DFT results

## the gas-phase abstraction Ta(CH3O)5 + CH3 → Ta(CH3O)4(HCHO) + CH4
r²SCAN-D4//ωB97X-D3(BJ) results
remark: the same calculation in ωB97M-V missed its lab check on transition metals' reaction enthalpies
reaction enthalpy at 298 K: -50.2 kJ/mol

## a-In–Ga–Zn–O with cation ratio In:Ga:Zn = 2:1:2, O atom (bonded to 1 In, 1 Ga and 1 Zn; to 2 In and 2 Zn without the defect; 2.87 Å from the defect) at interstitial H (charge -1; as a hydroxyl; nearest metals Zn at 2.6 Å, Zn at 2.7 Å, In at 2.7 Å, Ga at 3.0 Å and Zn at 3.2 Å)
DFT-r2SCAN results
remark: not checked against measurements; a learned potential made the glass; it may ionize in a larger cell; metals trap two of the electrons, and in HSE06 such forms are almost never as stable as charge +1; includes a lasting rearrangement of the glass; without the cell's charged background, about 0.2 eV higher per unit of positive charge; with the core hole its sign may differ
initial-state O 1s binding-energy shift (relative to its element's mean in the defect-free film): -0.55 eV
initial-state O 1s binding-energy shift (relative to the same atom without the defect): -0.25 eV

## monoclinic ZrO₂, point defect Mn_Zr, charge +1, spin 2, about C1 symmetry, nucleus: O with 3 Zr at 2.05 to 2.19 Å, 4.1 Å from the atom with the most spin
DFT-HSE06 results
isotropic ¹⁷O hyperfine coupling a: -1.60 MHz
axial ¹⁷O hyperfine coupling b (A∥ = a + 2b): -1.51 MHz
quadrupole coupling eQVzz/h of ¹⁷O: 1.00 MHz
field-gradient asymmetry η: 0.84
net spin on the atom (in its Voronoi cell): 0.031 electrons
net s spin on the atom (in its PAW sphere): 0.001 electrons

## bare Co(0001), surface Co atom (bonded to 9 Co, and to Al and Cl of the adsorbate; 0.1 Å above the adsorbate-free surface's top heavy atom) beside the adsorbed product of the step AlCl3 → AlCl2* + Cl*, coverage 1.19 per nm²
r²SCAN+rVV10 results
remark: the product may have lower forms
shortest bond length Co-Co: 2.41 Å
longest bond length Co-Co: 2.56 Å
bond length Co-Al (to the adsorbate): 2.53 Å
bond length Co-Cl (to the adsorbate): 2.60 Å

## hydroxylated α-Al₂O₃(0001) (15.3 bridging OH nm⁻²), reaction O-SiH2(NHtBu)* + H2O → O-SiH2(OH)* + tBuNH2 (co-reactant's ligand exchange; following O-H* + SiH2(NHtBu)2 → O-SiH2(NHtBu)* + tBuNH2; the grafted Si is bonded to one O of the surface), computational cell spanning 1.37 nm^2
rev-vdW-DF2//r²SCAN+rVV10 results
remark: not checked against measurements
adsorption energy before reaction (negative if bound): -0.61 eV
reaction energy (from the separated reactants to the separated products): -0.22 eV
reaction energy (from the separated reactants to the separated products, at the best site found): -0.38 eV
reaction energy (from the separated reactants to the adsorbed products, before desorption): -0.86 eV
desorption energy of the gaseous product: 0.64 eV

## cubic Y₂O₃, point defect Sn_Y, Y site surrounded by 6 O atoms averaging 2.28 Å away, m_tot(q = -2) = 1 μB, m_tot(q = -3) = 0 μB
DFT-HSE06 results
remark: one charge is never the lowest (negative U); such barriers missed their lab check, and real ones can be far lower
classical capture barrier from the configuration-coordinate curves (electron capture at charge -2): 0.08 eV
Marcus capture barrier (electron capture at charge -2): 0.08 eV

## lone Pd atom adsorbed on H-covered Si(100)-2×1 (two H per dimer, one on each Si atom)
transition-state theory on HSE06//r²SCAN+rVV10 with r²SCAN+rVV10's prefactor results
remark: the same calculation in r2SCAN+rVV10 missed its lab check on barriers; the adatom is metastable, as it's lower once it enters or rearranges the surface
rate per path of hopping in the second easiest direction (25 °C): 3900 s⁻¹
rate per path of hopping in the second easiest direction (100 °C): 230000 s⁻¹
rate per path of hopping in the second easiest direction (250 °C): 2.5e+07 s⁻¹
rate per path of hopping in the second easiest direction (400 °C): 3.3e+08 s⁻¹

## VN (Fm3̄m), (110) facet, topmost N site, optimized 1×1 slab, 15.9 Å thick, cut between layers with spacing d = 1.45 Å, V + N termination at both top and bottom
DFT-r2SCAN results
remark: a lower magnetic state may have been missed; in r2SCAN the structure is unstable, or nearly so, even before it's strained; may depend on the slab's thickness; r2SCAN probably overstates the clean faces' magnetism
outward displacement from the bulk site: 0.13 Å
lateral displacement from the bulk site: 0.03 Å
Bader charge: -1.50 e
shortest N-V distance: 1.967 Å
atomic magnetic moment: 0.06 μB

## monoclinic HfO2 (P21/c), Hg on Hf's site, charge -3, spin 1/2, about C1 symmetry, nucleus: O with 3 Hf at 2.07 to 2.16 Å, 2.64 Å from the atom with the most spin
DFT-HSE06 results
remark: this charge is never the stable one
net p spin on the atom (in its PAW sphere): 0.023 electrons

## rhombohedral perovskite LaAlO₃, point defect Caᵢ, lowest-energy structure on the migration pathway
DFT-HSE06 results
remark: rough, as the host's stress is far from linear; a rival form or path lies close; not checked against measurements
lowest principal value of the elastic dipole (positive if it expands the crystal) (charge +2, Fermi level at the valence band top): 22.0 eV
middle principal value of the elastic dipole (positive if it expands the crystal) (charge +2, Fermi level at the valence band top): 27.0 eV
highest principal value of the elastic dipole (positive if it expands the crystal) (charge +2, Fermi level at the valence band top): 45.6 eV

## one Nb atom on free-standing monolayer 1H-MoSe2 with O in place of one Se of the upper face
rev-vdW-DF2 on r²SCAN+rVV10 geometries results
remark: not checked against measurements; the highest hop lies on one face, not in the crossing; assumes that the spin changes freely; at its deepest site the atom has taken the place of one Mo, which it pushed off; a lower state that displaces an atom of the sheet isn't counted
barrier to pass through the sheet from its deepest site: 1.89 eV

## In-Ga-O in the amorphous phase (In:Ga at. ratio 3:1), O atom (bonded to 4 In; 3.57 Å from the defect) at an O vacancy holding one H (charge +1; as H on metal; the missing O was bonded to 4 In; nearest metals In at 2.2 Å, In at 2.3 Å, In at 2.3 Å, In at 2.4 Å and In at 3.6 Å)
DFT-r2SCAN results
remark: such values missed their lab check; a learned potential made the glass
quadrupole coupling C_Q of ¹⁷O: 2.28 MHz
field-gradient asymmetry η: 0.89